Computed values

At the HSE06 level, TcAs$_{4}$ in P$\bar{1}$, #2 shows an energy released on O$_{2}$ uptake of 3.92 eV per molecule and a gravimetric O$_{2}$ uptake in the first step of 6.0 %.

According to r²SCAN+rVV10, NaInSe2 in R-3m has an energy released on O$_{2}$ uptake of 3.70 eV per molecule and a gravimetric O$_{2}$ uptake in the first step of 16.2 %.

At the r2SCAN level, ZnTiN$_{2}$ in Cc, #9 shows an energy released on O$_{2}$ uptake of 6.05 eV per molecule and a gravimetric O$_{2}$ uptake in the first step of 34.0 %.

According to r2SCAN, HgAs$_{2}$S$_{4}$ in P1, #1 (remark: the crystal is unstable) has an energy released on O$_{2}$ uptake of 3.77 eV per molecule.

At the r²SCAN+rVV10 level, KCuTe3 in P21/m (remark: the crystal is unstable) shows an energy released on O$_{2}$ uptake of 5.78 eV per molecule.

According to r²SCAN+rVV10, CuSe in R$\bar{3}$m, #166 (remark: the crystal is unstable) has an energy released on O$_{2}$ uptake of 3.16 eV per molecule.

At the r²SCAN+rVV10 level, chalcopyrite CuGaSe$_{2}$ shows an energy released on O$_{2}$ uptake of 4.76 eV per molecule and a gravimetric O$_{2}$ uptake in the first step of 4.1 %.

According to r2SCAN, CuZnGaS$_{3}$ in P2$_{1}$, #4 (remark: the crystal is unstable) has an energy released on O$_{2}$ uptake of 4.17 eV per molecule.

According to r2SCAN, MnTiN2 in Pna21 (remark: the crystal is unstable) has an energy released on O$_{2}$ uptake of 8.79 eV per molecule.